Calculated properties

The reaction S-S + HBr → S-Br + H-S of one molecule with one S-S bond in amorphous-phase GeS2 (at one typical 2.06 Å bond, attacked S bonded to 1 S and 1 Ge, leaving S bonded to 1 S and 1 Ge at 102° to the bond) was studied in r2SCAN on r2SCAN+rVV10 geometries (remark: not checked against measurements; a learned potential made the glass), where its ΔE(free molecule + empty glass → pre-reaction complex) equals -0.23 eV.